Computed values

phonons alone in r²SCAN, at 300 K run on Y4TaN5 in I4 finished: r2SCAN electron mean free path at 300 K = 6.2 nm
phonons alone in r²SCAN, at 300 K run on La3BiSe2 in P-3m1 finished: r2SCAN electron mean free path at 300 K = 6.3 nm
phonons alone in r²SCAN, at 300 K run on Sr2Pd3Sn5 in Ibam finished: r2SCAN electron mean free path at 300 K = 6.8 nm
phonons alone in r²SCAN, at 300 K run on TiNb4Se2S2 in C2/m finished: r2SCAN electron mean free path at 300 K = 3.0 nm
phonons alone in r²SCAN, at 300 K run on Ti3GaN in Cmcm finished: r2SCAN electron mean free path at 300 K = 4.6 nm
phonons alone in r²SCAN, at 300 K run on Zr2AlSi in Amm2 finished: r2SCAN electron mean free path at 300 K = 8.2 nm
phonons alone in r²SCAN, at 300 K run on hexagonal Pd2Ge in P-62m finished: r2SCAN electron mean free path at 300 K = 10.8 nm
phonons alone in r²SCAN, at 300 K run on Sc2VCo3 in R-3m finished: r2SCAN electron mean free path at 300 K = 6.3 nm
phonons alone in r²SCAN, at 300 K run on La5Pt2Al3 in Cmcm finished: r2SCAN electron mean free path at 300 K = 1.7 nm
phonons alone in r²SCAN, at 300 K run on TmNiGe in Pnma finished: r2SCAN electron mean free path at 300 K = 5.5 nm
phonons alone in r²SCAN, at 300 K run on ScHf3N4 in Pm-3m finished: r2SCAN electron mean free path at 300 K = 6.8 nm
phonons alone in r²SCAN, at 300 K run on ZrTaC2 in R-3m finished: r2SCAN electron mean free path at 300 K = 6.3 nm
phonons alone in r²SCAN, at 300 K run on PaCu2In in Fm-3m finished: r2SCAN electron mean free path at 300 K = 7.9 nm
phonons alone in r²SCAN, at 300 K run on Sr2Ag5Cd5 in Cmmm finished: r2SCAN electron mean free path at 300 K = 10.4 nm
phonons alone in r²SCAN, at 300 K run on NiIrSi in F-43m finished: r2SCAN electron mean free path at 300 K = 21.2 nm
phonons alone in r²SCAN, at 300 K run on La4GaTe3 in P2/c finished: r2SCAN electron mean free path at 300 K = 7.9 nm